First-principles data

| compound | symmetry | system | method | remark | result |
|---|---|---|---|---|---|
| CH₃C* → CH₂C* + H* on Si-terminated TiSi(210) (b < c < a) | - | - | harmonic transition-state theory on optB88-vdW//rev-vdW-DF2 | the same calculation in rev-vdW-DF2 missed its lab check on barriers | 200 °C forward rate constant, log10(k/s⁻¹) 7.5; 300 °C forward rate constant, log10(k/s⁻¹) 8.5; 400 °C forward rate constant, log10(k/s⁻¹) 9.2; log10 of the reverse rate coefficient in s⁻¹ per surface site at 300 °C, for unit coverages of the reacting species 10.3 |
| clean (0001)-oriented α-Al₂O₃ surface | - | Cl atom (bonded to Al of the surface) of the adsorbed product of the step SiMe3Cl → SiMe3* + Cl*, adsorbed at a surface density of 0.73 × 10¹⁴ per cm² | r2SCAN on r2SCAN+rVV10 geometries | the product may have lower forms | atoms-in-molecules (AIM) charge on Cl in the ground state -0.84 e; Bader atomic charge q(Cl) in the core-hole final state, hole charge counted 0.02 e; screening electrons gained by the adsorbate with the core hole (Bader count, which overstates charge transfer) 0.13 |
| hydroxylated wurtzite ZnO(0001), with 5.6 bridging OH per nm² | - | O atom (bonded to C, and to Zn of the surface) of intact adsorbed acetic acid, coverage 0.92 per nm² | PBEsol ΔSCF on r2SCAN+rVV10 geometries | the slab has an unscreened polarization field; the slab's own field lowers the top's lines by roughly 0.2 eV against the substrate's; at best metastable, as a reacted form is lower; a bond of the surface opens | O 1s XPS binding energy referred to the vacuum level of the surface before adsorption and calibrated to a single measured peak 533.93 eV; O 1s core-level shift with respect to the substrate line 0.40 eV |
| [In(C₃H₄N₂)(H₂O)₅]³⁺(aq) + C₃H₄N₂(aq) ⇌ [In(C₃H₄N₂)₂(H₂O)₄]³⁺(aq) + H₂O | - | ligand, in any protonation state: imidazole | ωB97M-V/SMD//B3LYP-D4 with 12 explicit outer waters | this method missed its lab check; the method's mean absolute error on like measurements is 1.8 log units | log₁₀ K_bind (25 °C) 4.1; ΔG°_rxn(25 °C) -23.5 kJ/mol |
| adsorbed NH on the Si₀.₅Ge₀.₅(100)-2×1 surface with singly H-terminated dimers (one H per dimer atom) | - | adsorbed as the whole molecule, 0.82 per square nanometre | r2SCAN+rVV10 | one random arrangement of the alloy; at best metastable, as a reacted form is lower in r2SCAN+rVV10; a bond of the surface opens | Bader net charge on the adsorbed molecule or its fragments -1.30 e; change in vacuum level on adsorption 0.24 eV; absolute value of the Hirshfeld magnetic moment on the adsorbate 0.00 μB |
| a single O adatom on Al(111) | - | - | r2SCAN+rVV10 | not checked against measurements | adatom binding energy relative to the free atom (negative = bound) -7.483 eV |
| amorphous SiO₂ surface with an OH density of 4.1 nm⁻² | - | reaction [C2H3O2]* + MoOF4 → F* + [C2H3O2]MoOF3 at a full inhibitor layer of acetic acid (bound by AcOH + OH* → C2H3O2* + H2O; 3.4 per nm²), A = 1.45 nm² per cell | rev-vdW-DF2//r2SCAN+rVV10 | not checked against measurements; from a constrained structure, not a true saddle; one patch of a glass that a learned potential made; the slab has a lower form | E_TS relative to the separated reactants -0.21 eV; energy barrier with respect to the adsorbed state 0.66 eV |
| gas-phase dissociative electron attachment e⁻ + ZrCpCl3 → ZrCl3⁻ + Cp | - | - | ωB97M-V//ωB97X-D3(BJ) | not checked against measurements; a ground state's spin is unsure | thermodynamic threshold (T = 0 K) 2.81 eV |
| β-Si3N4 | P63/m | interstitial H, net spin 1 μB at charge 0 and 0 μB at charge -1, in a metastable form at charge -1 | HISS | one charge is never the lowest (negative U); such values missed their lab check | vertical optical emission energy, conduction band to defect, charge 0 before capture 1.60 eV; optical ionization energy (vertical) for electron detrapping from charge -1 5.58 eV; vertical optical emission energy, defect to valence band, charge -1 before capture 1.04 eV; vertical optical ionization energy, hole to the valence band, initial charge state 0 5.02 eV |
| thermal ALD of IrAl on Al/Ir-terminated IrAl(110) from Ir(Me-amd)(CO)2, then AlH3(N(CH3)3) | - | doses: 10 Pa for 2 s then 100 Pa for 10 s, with 5 s purges, Me-amd: N,N'-dimethylacetamidinate | a mean-field microkinetic model on rev-vdW-DF2 (worse than guessing on published processes) | this model missed its lab check; growth from the precursor alone may be false; the precursor already loosens a ligand as it lands; the model has no sink for the precursor's carbon, so any that stays limits growth; by-products leave only because the model's crowding weakens their binding; the cycles deposit an excess of the co-reactant's metal, with solid AlN favoured; the co-reactant alone keeps depositing its own metal | net Al growth per cycle at 100 °C 1.9 atoms/nm²; net Ir growth per cycle at 100 °C 0.11 atoms/nm² |
| oxygen vacancy in amorphous InGaZnO₄ (cooling rate 3 K/ps) | - | averaged over the O sites of 1 Ga + 3 Zn type | DFT-r2SCAN | a learned potential made the glass; not checked against measurements | ΔE vs the average O site for the +2 charge state -0.07 eV |
| Si vacancy near the SiO₂/4H-SiC interface, with SiO₂ on both polar faces | - | in 4H-SiC, 5.8 Å from interface 1 on the Si face (0001) facing SiO₂, bonded to 4 C | DFT-HSE06 | one site in one model; the defect moves or rebonds away from this site; this method missed its lab check | C1̄3 A_iso for the atom with the most unpaired spin in the +1 charge state 113.2 MHz |
| the gas-phase reaction Co(EtCp)2 → Co + [CH3][CH2][C]1[CH][CH][CH]([CH]2[CH][CH][CH][C]2[CH2][CH3])[CH]1 | - | - | rev-vdW-DF2//PBE0-D3(BJ) | not checked against measurements; a ground state's spin is unsure | molar reaction enthalpy at 298 K 502.7 kJ/mol |
| amorphous In-Ga mixed oxide with a molar In-to-Ga ratio of 2:1 | - | O vacancy (charge +1) | HSE06 on r2SCAN geometries | not checked against measurements; a learned potential made the glass; such forms are almost never the stable ones; most sites may ionize in a larger cell; some sites aren't minima in HSE06 | standard deviation σ of the entire electron paramagnetic resonance spectrum due to indium, gallium and hydrogen hyperfine splittings, mean of 15 sites 215.0 mT; SD of the complete ESR hyperfine pattern from In, Ga and H (minimum of 15 sites) 65.9 mT; greatest overall electron spin resonance rms line width due to In, Ga and H hyperfine structure among 15 sites 453.1 mT; 1σ dispersion across 15 sites of the root-mean-square width of the complete electron paramagnetic resonance spectrum from In, Ga and H hyperfine couplings 116.7 mT |
| MoO₂Br₂* → MoOBr₂* + O* on Mo(110) already carrying 10.7 × 10¹⁴ H adatoms/cm² | - | in-plane cell area 1.12 nm² | harmonic transition-state theory on optB88-vdW//rev-vdW-DF2 | the same calculation in rev-vdW-DF2 missed its lab check on clean surfaces' barriers; it may split as it lands; the layer rearranges into a higher form than its reference, and a lower one may exist; may be too fast, as any rise to the separated fragments isn't counted | 200 °C forward rate constant, log10(k/s⁻¹) 8.1; 300 °C forward rate constant, log10(k/s⁻¹) 8.9; 400 °C forward rate constant, log10(k/s⁻¹) 9.5 |
| amorphous ZrO₂/amorphous Al₂O₃ heterostructure | - | Al atom (bonded to 4 O at 1.81 to 1.97 Å; 1.6 Å from the defect's centre; 2.0 Å into the amorphous Al2O3 from the interface) at an O vacancy (charge 0; 0.3 Å into the amorphous Al2O3 from the interface) in a stack | r2SCAN ΔSCF on HSE06 geometries | atoms' shifts narrowly missed their lab check; one small model of the interface; the frozen core made Al's shifts 12% off in test molecules | E_B(Al 2p, with defect) − E_B(Al 2p, same atom without defect) -0.72 eV |
| GaN(0001), with OH on three in four of the top Ga atoms and H2O on the rest, after replacing 1.0 OH per nm² by Cl | - | 1.05 nm² cell | HSE06//r2SCAN+rVV10 | the polar slab has an unscreened field; the starting surface has a lower form | HOMO level of the slab's upper half relative to vacuum -7.27 eV; conduction band edge of the slab's upper half on the absolute (vacuum) scale -3.05 eV |
| (Al,Gd):Hf₀.₅Zr₀.₅O₂, tetragonal P42/nmc, 6.25% Al plus 6.25% Gd cation-site substitution with compensating vacancies on 3.12% of O sites | - | σ = 0, single SQS configuration, Hf₁₄Zr₁₄Al₂Gd₂O₆₂ | DFT-HSE06 | not checked against measurements; the tetragonal cell is distorted, and is tetragonal only on average | mean optical dielectric constant 4.40 |
| tetragonal (P42/nmc) ZrO2 with N on 3.12% of the anion sites and compensating vacancies on 1.56% of the O sites | - | clamped to the polar phase's (001) plane at 0% biaxial strain, in its own lowest orientation, Zr32O61N2 cell | r2SCAN+rVV10 | not checked against measurements | pseudocubic lattice parameter, shortest axis 5.064 Å; length of the middle pseudocubic axis 5.080 Å; length of the longest pseudocubic cell edge 5.266 Å |
| the aqueous equilibrium [Ni(H2O)6]²⁺ + H2PO2⁻ ⇌ [Ni(H2PO2)(H2O)5]⁺ + H2O | - | ligand, in any protonation state: hypophosphite | PBE0-D3(BJ)/SMD//B3LYP-D4 with 12 explicit outer waters | the same calculation in ωB97M-V/SMD missed its lab check; the method's mean absolute error on like measurements is 2.2 log units | log₁₀ K_bind (25 °C) 3.2 |
| the reaction CH2CNC* → CH2C* + CN* on Rh(111) | - | - | rev-vdW-DF2 | not checked against measurements | reaction energy for separately adsorbed reactants and products -0.42 eV |
| P42/nmc tetragonal HfO₂, Ca on 9.38% of cation sites, compensating O vacancies on 4.69% of O sites | - | σ = 0, single SQS configuration, Hf₂₉Ca₃O₆₁ | r2SCAN+rVV10 | this method missed its lab check; the tetragonal cell is distorted, and is tetragonal only on average; the cell is held, and may deform if free; nearer to cubic than to tetragonal | orientationally averaged static dielectric constant, clamped cell 23.9; lowest principal clamped static permittivity ε^S 20.5; intermediate principal component of the static permittivity tensor (clamped) 24.4; largest principal static dielectric constant at fixed strain 26.8 |
| Co(C₂H₅)Cl(ads) → CoCl(ads) + C₂H₅(ads) on mixed-terminated (Al/Co) CoAl(110) | - | - | RPBE//rev-vdW-DF2 | the program warned about an electronic state | activation energy from the adsorbed reactant 0.24 eV |
| aqueous Al-O scission with HF₂⁻ as the etching species (Al(OH)F(H₂O)-OAl(OH)₂(H₂O) cluster for Al₂O₃) | - | 3 additional explicit waters, etchant concentration 1 mol/L, via initial coordination of the entering group to the metal | LC-ωPBE-D3(BJ)/SMD//B3LYP-D4 | this method missed its lab check; includes the metal's uptake of water; the metal may hold too few waters; forms with a further bridge, which can be much lower, were left out | free energy of the product complex with respect to the isolated reactants at 25 °C -44.2 kJ/mol |